Calculated properties

r2SCAN+D4 predicts that UBr3F [C2/m] has a calculated excess of a free layer's least direct gap over its band gap of 0.04 eV, a depth of a free layer's highest filled level below the vacuum's of 6.35 eV, a step in the vacuum level across a free layer of 0.00 eV, a calculated excess of a free layer's band gap over the crystal's of 0.07 eV and a net moment of a free layer of 8.1 μB per nm².
r2SCAN+D3 gives BiSiSe3 [P-31m] a calculated excess of a free layer's least direct gap over its band gap of 0.27 eV, a depth of a free layer's highest filled level below the vacuum's of 5.98 eV, a step in the vacuum level across a free layer of 0.00 eV, a calculated excess of a free layer's band gap over the crystal's of 0.89 eV and a net moment of a free layer of 0 μB per nm².
r2SCAN+rVV10 predicts that β-gallium(II) sulfide [P6_3/mmc] has a calculated excess of a free layer's least direct gap over its band gap of 0.45 eV, a depth of a free layer's highest filled level below the vacuum's of 6.49 eV, a step in the vacuum level across a free layer of 0.00 eV, a calculated excess of a free layer's band gap over the crystal's of 0.89 eV and a net moment of a free layer of 0 μB per nm².